At the DFT-r2SCAN level, MgO8P2Sn in C2/m, No. 12 shows a distance to the next valence band of 0.43 eV.
At the DFT-r2SCAN level, I3NaO8 in P-4, No. 81 shows a distance to the next valence band of 0.00 eV.
At the r2SCAN+rVV10 level, ClH6N2Tl in C2/c, No. 15 shows a distance to the next valence band of 0.24 eV.
At the r2SCAN+rVV10 level, ThRhBi in F-43m shows a distance to the next valence band of 0.00 eV.